Computed values

## La8AgCu2 (C2/m), (110) surface, 14.8 Å film
r²SCAN results
avg. NN distance rNN: 2.942 angstrom
z_max − z_min of the slab's atomic positions: 14.41 angstrom
separation of the closest pair of atoms: 2.801 angstrom

## LiCaGaF6 (P312), (11-20) surface, 10.2 Å film
HSE06 results
avg. NN distance rNN: 1.892 angstrom
z_max − z_min of the slab's atomic positions: 9.677 angstrom
separation of the closest pair of atoms: 1.745 angstrom